Formula & System & Functional & Remark & Principal ¹⁴N hyperfine value (smallest in size) [MHz] & Principal ¹⁴N hyperfine value (middle in size) [MHz] & Principal ¹⁴N hyperfine value (largest in size) [MHz] & Core-polarization part of the isotropic ¹⁴N hyperfine coupling [MHz] \\
\hline
β-Si$_3$N$_4$ & $\mathrm{Au_{i}}$ center, charge -2, spin 1/2, about Cs symmetry, nucleus: N with 3 Si at 1.69 to 1.82 Å, 1.82 Å from the atom with the most spin, mean of 2 alike & HSE06 hybrid DFT & this charge is never the stable one & 23.9 & 24.4 & 29.5 & -0.93 \\